DFT results

AlCuTeS in Cc, S vacancy (V$_{\mathrm{S}}$) by DD-RSH-CAM → (+2/0) level relative to the valence band maximum 0.51 eV, (+2/0) level's depth below the conduction band minimum 2.47 eV, (0/-1) level relative to the valence band maximum 1.60 eV, (0/-1) level's depth below the conduction band minimum 1.38 eV, (-1/-2) level relative to the valence band maximum 2.22 eV, (-1/-2) level's depth below the conduction band minimum 0.76 eV
CsAgBr2 in Cmcm, (010) surface, ending in Br over Cs, from the bulk band edges by r2SCAN+rVV10 → E$_{vac}$ − E$_{CBM}$ 2.38 eV
GaMg$_{6}$Ge$_{2}$ in Immm, (011) slab, terminated by Mg over Ge, Mg, Mg and Ga by r2SCAN meta-GGA → specific surface energy 1.12 J/m²
rock-salt SnSb in Fm$\bar{3}$m, (111) slab, terminated by Sn over Sb by r2SCAN+rVV10 → vacuum work function 4.52 eV